Computed values

According to hybrid DFT (HSE06), a neutral germanium-on-tin antisite (Ge_Sn) in SnGe₃SeTe₃ (Cm) (48 atoms per supercell, pure elements as reference) has a defect formation energy of 0.38 eV.